According to r²SCAN+rVV10, NaCaHO [P4/nmm] has a bulk modulus of 58 GPa.